With r²SCAN+rVV10 with HSE06 band edges, we obtain for P4<sub>2</sub>/nmc ZrO<sub>2</sub>(001) covered by I4/mcm Ta<sub>2</sub>Si(101) (remark: this method failed a lab check: a barrier's change between two metals on one substrate) an electron barrier height of 1.23 eV and a hole barrier height of 4.46 eV.